First-principles data

| compound | space group | system | functional | result |
|---|---|---|---|---|
| Ga8TeSe6S | P3m1 | - | rVV10 | computed gap between filled and empty levels 0.122 eV |
| RbMnO4 | Pnma | (001)-oriented surface, film thickness 3.8 Å | HSE12s | computed band gap 3.84 eV |